HISS run on an O vacancy near the interface of amorphous Al2O3 on β-Ga2O3(-201), 6.0 Å into the β-Ga2O3 from interface 1 (remark: one site in one model; a metastable level in HSE06; the same calculation in HSE06 missed its lab check) finished: transition level above valence band of β-Ga2O3 (+2/+1) = 4.33 eV, transition level above valence band of β-Ga2O3 (+1/0) = 3.60 eV
DFT-r2SCAN run on C on O's site near the interface of amorphous SiO2 on β-Ga2O3(-201), β-Ga2O3, 3.2 Å from interface 1 (remark: one site in one model; one charge is only metastable; includes a wider rearrangement of the stack; an unsure charge correction; the same calculation in HSE06 missed its lab check) finished: transition level above valence band of β-Ga2O3 (+5/+4) = -0.31 eV, transition level above valence band of β-Ga2O3 (+4/+3) = 3.55 eV